ZrSHBr in R3m, rhombohedral | r2SCAN+D3(BJ) | mh* (harmonic average over directions): 1.013 m0
Pt2Al, (100) film, about 11 Å thick, with Pd for the outermost Pt | HSE06 | D(E) averaged from about 0.2 eV below to about 0.2 eV above EF: 0.245 states/eV per atom
Ta₂W, (110) surface slab, t_film ≈ 9 Å, surface ∥ parent {611}_cubic | r2SCAN | E_vac − EF: 3.77 eV
GeSi₄C₂ in Cm, monoclinic | rMS-RPBEl | D(E) averaged from about 0.4 eV below to about 0.4 eV above EF: 0.171 states/eV per atom